Simulation summary

vdW-DF-cx predicts that CsKAgSb (space group P2₁/m, #11) ((001) biaxial strain, ε∥ = -3.6%, ε⊥ = 0) has a strain energy per atom of 13.03 meV atom⁻¹ and an average in-plane stress (σxx + σyy)/2 (tensile > 0) of -1.749 GPa. PBEsol gives Pt₂CuGa (space group P4/mmm, #123) a mean density of states in a window of roughly ±0.2 eV centred on EF of 0.195 states/eV per atom and an average electron speed at the Fermi level of 5.103 10⁵ m/s. vdW-DF-C09 gives ordered Ga₀.₅Al₀.₅Sb (space group C2/m, #12) (remark: doubtful: the gap is so narrow that the bands may be crossed or inverted) a computed bandgap of 0.1 eV. PET-OMat-S (machine-learned potential) gives Zr₃CuGa₅ (space group P6̄2m, #189) an E_form of -0.5 eV/atom. r2SCAN+D3(BJ) predicts that Ti3MgN2 (space group P63/mmc) has a mean density of states in a window of roughly ±0.4 eV centred on EF of 0.518 states/eV per atom. PET-OMat-S (machine-learned potential) gives Ni₃Ge (space group P6₃/mmc, #194) a volume per atom of 11 A^3/atom. r2SCAN predicts that W₂Cr₃Fe (space group Amm2, #38) has a mean density of states in a window of roughly ±0.2 eV centred on EF of 0.716 states/eV per atom, a spin polarization P close to the Fermi level of 28.72 % and a highest spin magnetic moment among all atomic sites of 2.396 μB. r2SCAN predicts that MgSnCl₆ (space group R3̄, #148) (remark: without LO-TO splitting) has a highest-frequency Γ mode without LO–TO splitting of 312 cm⁻¹.